amorphous InGaZnO4, O atom (bonded to 3 In and 1 Ga; 3.92 Å from the defect) at an O vacancy holding one H (charge +1; as H on metal; the missing O was bonded to 2 Ga and 1 Zn; nearest metals Ga at 1.8 Å, Zn at 2.0 Å, Ga at 2.8 Å, In at 2.9 Å and In at 3.4 Å) by DFT-r2SCAN (remark: not checked against measurements; a learned potential made the glass; includes a lasting rearrangement of the glass; without the cell's charged background, about 0.2 eV higher per unit of positive charge; with the core hole its sign may differ) -> initial-state O 1s binding-energy shift (relative to its element's mean in the defect-free film) -0.08 eV, initial-state O 1s binding-energy shift (relative to the same atom without the defect) -0.01 eV